Formula & Case & Method & Remark & Result \\
\hline
amorphous In-Ga-Zn-O (In:Ga:Zn = 1:1:4) & Zn atom (with a share of the trapped electrons; neighbours O at 2.04, 2.07 and 2.11 Å; nearest metal Zn at 2.67 Å; 1.57 Å from the defect) at an O vacancy with one H 3.4 Å away (charge -1; as H on metal; the missing O was bonded to 1 Ga and 2 Zn; the metals nearest to the vacant site are Zn at 1.6 Å, Zn at 1.7 Å, Zn at 2.1 Å, Zn at 2.2 Å and Zn at 3.3 Å) & LAK on r²SCAN geometries & such values missed their lab check; a learned potential made the glass; it may ionize in a larger cell; metals trap two of the electrons, and in HSE06 such forms are almost never as stable as charge +1; includes a lasting rearrangement of the glass & quadrupole coupling C_Q of ⁶⁷Zn -12.7 MHz; field-gradient asymmetry η 0.75 \\
amorphous indium-zinc oxide (2:1 In:Zn) & Zn atom (bonded to 4 O; to 5 O without the defect; 2.35 Å from the defect) at an O vacancy (charge +2; the missing O was bonded to 4 In and 1 Zn; nearest metals In at 2.3 Å, In at 2.3 Å, Zn at 2.4 Å, In at 2.4 Å and In at 2.5 Å) & LAK on r²SCAN geometries & such values missed their lab check; a learned potential made the glass & quadrupole coupling C_Q of ⁶⁷Zn 32.8 MHz \\
amorphous In-Ga-Zn-O (In:Ga:Zn = 1:3:6) & Zn atom (bonded to 4 O; 3.07 Å from the defect) at interstitial H (charge -1; as H on metal; nearest metals Zn at 1.6 Å, Zn at 1.8 Å, Ga at 2.5 Å, Zn at 3.1 Å and Zn at 3.3 Å) & LAK on r²SCAN geometries & such values missed their lab check; a learned potential made the glass; usually not the lowest form at this charge & quadrupole coupling C_Q of ⁶⁷Zn 24.1 MHz \\
amorphous Ga-Zn oxide (Ga:Zn = 1:1) & Zn atom (bonded to 4 O; 2.64 Å from the defect) at interstitial H (charge +1; as a hydroxyl; nearest metals Zn at 2.3 Å, Ga at 2.6 Å, Ga at 2.6 Å, Zn at 2.6 Å and Zn at 2.7 Å) & LAK on r²SCAN geometries & such values missed their lab check; a learned potential made the glass & quadrupole coupling C_Q of ⁶⁷Zn 26.1 MHz \\
amorphous In-Ga-Zn-O (In:Ga:Zn = 1:1:2) & Zn atom (bonded to 4 O; 3.18 Å from the defect) at an O vacancy (charge +2; the missing O was bonded to 2 In and 2 Zn; nearest metals Zn at 2.3 Å, In at 2.3 Å, In at 2.4 Å, Zn at 2.9 Å and Zn at 3.2 Å) & r2SCAN & such values missed their lab check; a learned potential made the glass; includes a lasting rearrangement of the glass & quadrupole coupling C_Q of ⁶⁷Zn 25.9 MHz; field-gradient asymmetry η 0.62 \\
amorphous gallium-zinc oxide (1:5 Ga:Zn) & Zn atom (bonded to 4 O; 3.60 Å from the defect) at interstitial H (charge +1; as a hydroxyl; nearest metals Zn at 2.4 Å, Zn at 2.6 Å, Zn at 3.1 Å, Ga at 3.1 Å and Zn at 3.1 Å) & r2SCAN & such values missed their lab check; a learned potential made the glass & quadrupole coupling C_Q of ⁶⁷Zn 15.8 MHz; field-gradient asymmetry η 0.82 \\
amorphous In-Ga-Zn-O (In:Ga:Zn = 5:1:3) & Zn atom (bonded to 4 O at 1.96 to 2.05 Å), quenched, defect-free, sample ID 6 & HSE06 on r²SCAN geometries & such values missed their lab check; a learned potential made the glass & quadrupole coupling C_Q of ⁶⁷Zn -21.3 MHz \\
amorphous Ga-Zn oxide (Ga:Zn = 2:1) & Zn atom (bonded to 4 O at 1.95 to 2.04 Å), defect-free, quenched sample 7 & HSE06 on r²SCAN geometries & such values missed their lab check; a learned potential made the glass & quadrupole coupling C_Q of ⁶⁷Zn -16.4 MHz \\
amorphous gallium-zinc oxide (5:1 Ga:Zn) & Zn atom (bonded to 4 O at 1.91 to 2.04 Å), quenched, defect-free, sample ID 4 & HSE06 on r²SCAN geometries & such values missed their lab check; a learned potential made the glass & quadrupole coupling C_Q of ⁶⁷Zn 37.5 MHz \\
amorphous gallium-zinc oxide (1:2 Ga:Zn) & Zn atom (bonded to 4 O at 1.93 to 2.10 Å), quenched, defect-free, sample ID 3 & r2SCAN & such values missed their lab check; a learned potential made the glass & quadrupole coupling C_Q of ⁶⁷Zn 20.6 MHz; field-gradient asymmetry η 0.47 \\
amorphous indium-zinc oxide (1:2 In:Zn) & Zn atom (bonded to 4 O; 3.86 Å from the defect) at interstitial H (charge -1; as H on metal; nearest metals Zn at 1.6 Å, In at 1.8 Å, Zn at 2.3 Å, Zn at 3.3 Å and In at 3.4 Å) & HSE06 on r²SCAN geometries & such values missed their lab check; a learned potential made the glass; usually not the lowest form at this charge; the sign means little, as η is near 1 & quadrupole coupling C_Q of ⁶⁷Zn -20.4 MHz \\
amorphous In-Ga-Zn-O (In:Ga:Zn = 5:1:6) & Zn atom (bonded to 5 O at 2.01 to 2.38 Å), quenched, defect-free, sample ID 6 & HSE06 on r²SCAN geometries & such values missed their lab check; a learned potential made the glass; the sign means little, as η is near 1 & quadrupole coupling C_Q of ⁶⁷Zn -23.3 MHz \\
amorphous In-Ga-Zn-O (In:Ga:Zn = 2:3:1) & Zn atom (bonded to 4 O; 3.02 Å from the defect) at an O vacancy holding two H (charge 0; as two H on metals; the missing O was bonded to 2 In and 1 Ga; nearest metals Ga at 1.8 Å, In at 2.1 Å, In at 2.5 Å, Ga at 3.0 Å and Zn at 3.0 Å) & LAK on r²SCAN geometries & such values missed their lab check; a learned potential made the glass; the sign means little, as η is near 1 & quadrupole coupling C_Q of ⁶⁷Zn -17.8 MHz \\
amorphous indium-zinc oxide (1:3 In:Zn) & Zn atom (bonded to 4 O at 1.93 to 2.04 Å), quenched, defect-free, sample ID 7 & HSE06 on r²SCAN geometries & such values missed their lab check; a learned potential made the glass & quadrupole coupling C_Q of ⁶⁷Zn 17.2 MHz \\
amorphous In-Zn oxide (In:Zn = 1:5) & Zn atom (neighbours O at 2.00, 2.02 and 2.08 Å; H at 1.67 Å; nearest metal Zn at 2.58 Å; 1.67 Å from the defect) at an O vacancy holding one H (charge -1; as H on metal; the missing O was bonded to 4 Zn; nearest metals Zn at 1.7 Å, Zn at 1.8 Å, Zn at 1.9 Å, Zn at 2.1 Å and Zn at 3.2 Å) & HSE06 on r²SCAN geometries & such values missed their lab check; a learned potential made the glass; it may ionize in a larger cell; metals trap two of the electrons, and in HSE06 such forms are almost never as stable as charge +1 & quadrupole coupling C_Q of ⁶⁷Zn -9.3 MHz; field-gradient asymmetry η 0.53 \\
amorphous In-Ga-Zn oxide (In:Ga:Zn = 2:1:3) & Zn atom (bonded to 4 O; 3.33 Å from the defect) at an O vacancy with one H 3.7 Å away (charge +1; as H on metal; the missing O was bonded to 3 In and 2 Zn; the metals nearest to the vacant site are Zn at 2.2 Å, In at 2.2 Å, In at 2.3 Å, In at 2.5 Å and Zn at 2.5 Å) & r2SCAN & such values missed their lab check; a learned potential made the glass & quadrupole coupling C_Q of ⁶⁷Zn 16.4 MHz; field-gradient asymmetry η 0.11 \\
amorphous In-Ga-Zn oxide (In:Ga:Zn = 2:1:2) & Zn atom (bonded to 4 O; 3.52 Å from the defect) at an O vacancy holding one H (charge -1; as H on metal; the missing O was bonded to 2 In and 2 Zn; nearest metals In at 2.0 Å, Zn at 2.0 Å, In at 2.1 Å, Zn at 2.3 Å and Ga at 3.4 Å) & LAK on r²SCAN geometries & such values missed their lab check; a learned potential made the glass; it may ionize in a larger cell; metals trap two of the electrons, and in HSE06 such forms are almost never as stable as charge +1 & quadrupole coupling C_Q of ⁶⁷Zn 23.0 MHz \\
amorphous In-Ga-Zn-O (In:Ga:Zn = 3:1:1) & Zn atom (bonded to 4 O; 2.42 Å from the defect) at an O vacancy with one H 2.7 Å away (charge -1; as H on metal; the missing O was bonded to 4 In; the metals nearest to the vacant site are In at 1.9 Å, In at 2.3 Å, In at 2.6 Å, In at 2.7 Å and In at 2.8 Å) & r2SCAN & such values missed their lab check; a learned potential made the glass; it may ionize in a larger cell; metals trap two of the electrons, and in HSE06 such forms are almost never as stable as charge +1 & quadrupole coupling C_Q of ⁶⁷Zn -17.5 MHz; field-gradient asymmetry η 0.17 \\
amorphous In-Ga-Zn-O (In:Ga:Zn = 1:2:1) & Zn atom (bonded to 4 O; 2.51 Å from the defect) at interstitial H (charge +1; as a hydroxyl; nearest metals Ga at 2.5 Å, Zn at 2.5 Å, Zn at 2.6 Å, In at 2.8 Å and Ga at 3.0 Å) & HSE06 on r²SCAN geometries & such values missed their lab check; a learned potential made the glass & quadrupole coupling C_Q of ⁶⁷Zn 21.8 MHz \\
reduced-density amorphous InGaZnO₄ (ρ = 5.24 g cm⁻³) & Zn atom (bonded to 4 O; 2.96 Å from the defect) at an O vacancy holding one H (charge -1; as H on metal; the missing O was bonded to 1 In, 1 Ga and 1 Zn; nearest metals Ga at 1.5 Å, Zn at 1.7 Å, In at 2.3 Å, Zn at 3.0 Å and Zn at 3.3 Å) & r2SCAN & such values missed their lab check; a learned potential made the glass; it may ionize in a larger cell; metals trap two of the electrons, and in HSE06 such forms are almost never as stable as charge +1 & quadrupole coupling C_Q of ⁶⁷Zn -15.7 MHz; field-gradient asymmetry η 0.60 \\